DFT results

wurtzite AlSb by HSE -> theoretical least direct gap 1.65 eV, theoretical band gap with spin-orbit coupling 1.41 eV; vs lab value: AlSb (zincblende, F-43m): smallest direct gap = 2.22 eV, band gap = 1.62 eV